## Co3PdPt2 (Amm2), spins ferromagnetic
GGA-PBEsol results
lattice constant a: 4.242 Å
lattice constant b: 2.667 Å
lattice constant c: 13.65 Å
density: 14.48 g/cm³
mean distance to the nearest neighbour: 2.568 Å

## NbMo2CrN4 (P3m1), P3m1 order with 9% unlike pairs
r²SCAN results
lattice constant a: 2.844 Å
lattice constant c: 11.13 Å
density: 8.366 g/cm³
mean distance to the nearest neighbour: 2.132 Å